| compound | method | remark | thermochemical threshold energy at 0 K [eV] |
|---|---|---|---|
| gas-phase electron-impact dissociative ionization SiH3 + e⁻ → H⁺ + SiH2 + 2e⁻ | B2GP-PLYP-D3(BJ)//ωB97X-D3(BJ) | not checked against measurements | 16.53 |